First-principles data

At the DFT-r2SCAN level, Ta2NbW5Os in C2/m shows a calculated band gap of 0.00 eV. At the DFT-r2SCAN level, an interstitial H atom (H_i) in rock-salt SnTe shows a volume that one added H atom takes up of 30.3 Å³ and a change of the cell's net moment with one H atom added of 0.00 μB.